First-principles data

When HfTaF6 (Fm-3m, #225) is calculated with r2SCAN meta-GGA (remark: doubtful: a missing or small moment may come from starting with too little spin, or none), the lowest zone-centre optic mode frequency (negative when imaginary) is 79.14 cm^-1.